Computed values

r²SCAN predicts that interstitial N in monoclinic HfO2 in P21/c (net spin 0 μB at charge -1 and 1 μB at charge -2) (remark: one charge is never the lowest (negative U); one vibration describes it poorly; the host also self-traps holes; such barriers missed their lab check, and real ones can be far lower) has a hole capture barrier E$_{b}$ (classical, CCD, initial charge state q = -2) of 0.21 eV.

HISS predicts that interstitial Rh in beta-Si3N4 in P63/m (net spin 2 μB at charge +1 and 1 μB at charge 0) (remark: from an extrapolated curve; such barriers missed their lab check, and real ones can be far lower) has a classical electron capture barrier at charge +1 from the configuration coordinate diagram of 1.42 eV.

HISS gives titanium incorporated on the silicon sublattice in 4H-silicon carbide (quasi-cubic Si site, spin moment 0 μB in charge state 0 and 1 μB in charge state -1) (remark: such barriers missed their lab check, and real ones can be far lower) a classical electron capture barrier at charge 0 from the configuration coordinate diagram of 0.02 eV and a Marcus barrier height for electron trapping at the defect with charge 0 of 0.02 eV.

DD-r²SCAN predicts that the indium-vacancy pair (In$_{Ga}$–V$_{N}$) in GaN (gallium nitride) (net spin moment: 1 μB for charge +2, 0 μB for charge +1) (remark: such barriers missed their lab check, and real ones can be far lower) has a classical electron capture barrier at charge +2 from the configuration coordinate diagram of 1.80 eV, a Marcus barrier height for electron trapping at the defect with charge +2 of 2.19 eV, a hole capture barrier E$_{b}$ (classical, CCD, initial charge state q = +1) of 0.05 eV and a Marcus barrier for hole capture in charge state +1 of 0.06 eV.